Simulation summary

Task: estimate the GGA-PBEsol result for the band of the Ge-H stretch of GeH bonded to two Ge (one mode per cell) at the reacting site after the step GeH3* → GeH* + H2(g) (at the two atoms of one dimer (Ge-GeH3 and Ge-H)) on otherwise H-covered Ge(001)-2×1 (2.6 nm² cell) (remark: the product may have lower forms).
Answer: mean internuclear distance r of the bonds taking part in the stretch 1.622 angstrom

Task: estimate the r2SCAN+rVV10 result for the band of the Si-N stretch of NH2 bonded to Si (mixed with the motion of the slab's own bonds; skeletal bend at Si bonded to four N; 9 modes per cell) on β-Si3N4(0001) with 6.0 NH2 and 6.0 NH per nm² (1.5 nm² cell).
Answer: mean internuclear distance r of the bonds taking part in the stretch 1.728 angstrom, Cartesian harmonic force constant k coupling the two atoms along their bond 20.2 eV/Å² and share of the assigned vibration in the band 63 %